| compound | symmetry | method | result |
|---|---|---|---|
| monoclinic FeCo$_{4}$Ni$_{8}$ | C2/m | DFT-r2SCAN | Fe magnetic moment 3.02 Bohr magnetons |
| trigonal RbCoPuCl$_{6}$ | P312 | r2SCAN+U | Co magnetic moment -2.69 Bohr magnetons; Pu magnetic moment 4.72 Bohr magnetons; Cl magnetic moment -0.05 Bohr magnetons |
| rhombohedral Rb$_{4}$BiNp$_{3}$S$_{8}$ | R$\bar{3}$m | r2SCAN+rVV10 | Np magnetic moment 3.67 Bohr magnetons |
| cesium potassium neptunium chloride CsKNpCl6 | #163 | r2SCAN+U | Np magnetic moment 2.88 Bohr magnetons |
| monoclinic EuCu(CO$_{3}$)$_{2}$ | C2/c | DFT-r2SCAN | Eu magnetic moment 6.36 Bohr magnetons; Cu magnetic moment -0.33 Bohr magnetons |
| monoclinic NbVMoO$_{6}$ | C2/c | r2SCAN+U | Nb magnetic moment 0.08 Bohr magnetons; V magnetic moment 1.47 Bohr magnetons; Mo magnetic moment 1.23 Bohr magnetons |
| U-Pd-Al compound UPd5Al2 | #139 | DFT-r2SCAN | U magnetic moment 2.31 Bohr magnetons |
| sodium manganese uranium selenide Na3Mn3USe8 | #166 | DFT-r2SCAN | Mn magnetic moment 4.12 Bohr magnetons; U magnetic moment 1.57 Bohr magnetons |
| monoclinic KWO(P$_{2}$O$_{7}$) | P2$_{1}$/c | r2SCAN+U | W magnetic moment 0.35 Bohr magnetons |
| CaEu(CN2)Cl2 | Cm | DFT-r2SCAN | Eu magnetic moment 6.77 Bohr magnetons |
| orthorhombic CuMgGeO$_{4}$ | Imma | DFT-r2SCAN | Cu magnetic moment 0.68 Bohr magnetons |
| Br2Cl6Cs3U | #12 | r2SCAN+U | U magnetic moment 1.13 Bohr magnetons |
| orthorhombic Fe$_{4}$Co | Fmmm | DFT-r2SCAN | Co magnetic moment 2.03 Bohr magnetons |
| cubic VFeNiSi | F$\bar{4}$3m | DFT-r2SCAN | V magnetic moment 0.66 Bohr magnetons |
| rhombohedral EuAg$_{4}$Sb$_{2}$ | R$\bar{3}$m | DFT-r2SCAN | Eu magnetic moment 6.86 Bohr magnetons |
| monoclinic CuCr$_{3}$O$_{8}$ | C2/m | r2SCAN+U | Cu magnetic moment -0.20 Bohr magnetons |
| orthorhombic Ta$_{6}$Fe$_{5}$Ni | Immm | DFT-r2SCAN | Ni magnetic moment -0.47 Bohr magnetons |
| Ni5Ir4 | I4/mmm | DFT-r2SCAN | Ir magnetic moment 0.31 Bohr magnetons |
| MnCrSe4 | P2/m | r2SCAN+rVV10 | Mn magnetic moment 3.26 Bohr magnetons; Cr magnetic moment 2.72 Bohr magnetons |
| monoclinic CeY$_{2}$In$_{3}$Te$_{6}$ | C2/m | r2SCAN+rVV10 | Ce magnetic moment 1.06 Bohr magnetons |
| C6H4Cl2CoN2 | Pnma | r2SCAN+rVV10 | Co magnetic moment 2.51 Bohr magnetons |
| monoclinic Tl$_{2}$Pu$_{2}$TeSe$_{6}$ | C2/m | r2SCAN+rVV10 | Pu magnetic moment 4.82 Bohr magnetons |
| tetragonal V$_{2}$MnNi$_{9}$ | P4/mmm | DFT-r2SCAN | V magnetic moment 0.23 Bohr magnetons; Mn magnetic moment 3.76 Bohr magnetons |
| trigonal KPdIrO$_{6}$ | P312 | DFT-r2SCAN | Ir magnetic moment 0.67 Bohr magnetons |